First-principles data

hybrid DFT (HSE06) gives MgHgZnTe$_3$ (space group P2) an a-axis lattice constant of 4.410 Å, a b of 10.15 Å, a lattice constant c of 4.411 Å, a ρ of 6.398 g/cm³, an average distance from each atom to its closest neighbor of 2.766 Å and a mean Hg–neighbor distance (4 nearest neighbors) of 2.862 Å. DFT (r2SCAN) gives In$_3$Al$_3$NP$_5$ (space group P3m1) (external pressure of 1.5 GPa) an a-axis lattice constant of 3.893 Å, a lattice constant c of 19.16 Å, a ρ of 3.924 g/cm³, an average distance from each atom to its closest neighbor of 2.328 Å, a shortest bond length from P to its first coordination sphere of 2.338 Å and a largest P–ligand distance in the first coordination shell of 2.551 Å. DFT (r2SCAN) gives Ge$_4$SnC$_3$ (space group P3m1) an a-axis lattice constant of 3.488 Å, a lattice constant c of 11.95 Å, a ρ of 5.875 g/cm³ and an average distance from each atom to its closest neighbor of 1.984 Å. DFT-PBEsol predicts that SrInBi$_2$ (space group C2/m) has an a-axis lattice constant of 7.014 Å, a b of 7.067 Å, a lattice constant c of 4.833 Å, a ρ of 8.601 g/cm³, an average distance from each atom to its closest neighbor of 3.467 Å and a mean Sr–neighbor distance (12 nearest neighbors) of 3.486 Å. DFT (r2SCAN) predicts that RbLaSnBr$_6$ (space group P312) has an a-axis lattice constant of 7.741 Å, a lattice constant c of 7.256 Å, a ρ of 3.627 g/cm³, an average distance from each atom to its closest neighbor of 3.015 Å, a shortest bond length from Sn to its first coordination sphere of 2.983 Å and a largest Sn–ligand distance in the first coordination shell of 2.983 Å. hybrid DFT (HSE06) predicts that Sr$_2$Bi$_2$O$_7$ (space group Imma) ((010)-plane biaxial strain: -1%) has an a-axis lattice constant of 7.696 Å, a b of 10.88 Å, a lattice constant c of 7.792 Å, a ρ of 7.181 g/cm³, an average distance from each atom to its closest neighbor of 2.134 Å and a shortest bond length from Sr to its first coordination sphere of 2.379 Å. DFT (r2SCAN) gives Ge$_2$Si$_3$C$_2$ (space group R3m) (external pressure of 6 GPa) an a-axis lattice constant of 3.376 Å, a lattice constant c of 60.79 Å, a ρ of 4.210 g/cm³, an average distance from each atom to its closest neighbor of 2.023 Å, a shortest bond length from Si to its first coordination sphere of 1.866 Å and a largest Si–ligand distance in the first coordination shell of 2.356 Å. hybrid DFT (HSE06) gives C40 chromium disilicide (uniaxial strain ε = +3% along [11$\bar{2}$0]) an a-axis lattice constant of 4.376 Å, a lattice constant c of 6.238 Å, a ρ of 5.129 g/cm³, an average distance from each atom to its closest neighbor of 2.431 Å, a shortest bond length from Si to its first coordination sphere of 2.421 Å and a largest Si–ligand distance in the first coordination shell of 2.577 Å. In the lab, unstrained CrSi2 (C40, P6222) shows a = 4.42, c = 6.35 Å. In the lab, unstrained CrSi2 (P6222) shows a density of 5 g/cm³ (300 K). DFT (r2SCAN) gives CsRbHOCl (space group P1) ((001)-plane biaxial strain: +1.5%) an a-axis lattice constant of 4.555 Å, a b of 4.552 Å, a lattice constant c of 6.897 Å, a ρ of 3.212 g/cm³, an average distance from each atom to its closest neighbor of 2.128 Å and an ε$_⊥$ (normal to the (001) plane) of -0.771 %. DFT (r2SCAN) gives LiCaP (space group P4/nmm) an a-axis lattice constant of 4.145 Å, a lattice constant c of 6.688 Å, a ρ of 2.254 g/cm³ and an average distance from each atom to its closest neighbor of 2.701 Å. HSE06+D3 predicts that ordered AlSCl$_{0.5}$Br$_{0.5}$ (space group Cm) has an a-axis lattice constant of 14.12 Å, a b of 3.672 Å, a lattice constant c of 6.731 Å, a ρ of 2.430 g/cm³, an average distance from each atom to its closest neighbor of 2.206 Å and an average nearest-neighbor distance for chlorine atoms of 2.089 Å. hybrid DFT (HSE06) gives ordered ZnS$_{0.25}$Se$_{0.75}$ (space group P3m1) (external pressure of 1.5 GPa) an a-axis lattice constant of 3.948 Å, a lattice constant c of 12.96 Å, a ρ of 5.035 g/cm³, an average distance from each atom to its closest neighbor of 2.404 Å, a shortest bond length from Se to its first coordination sphere of 2.434 Å and a largest Se–ligand distance in the first coordination shell of 2.459 Å.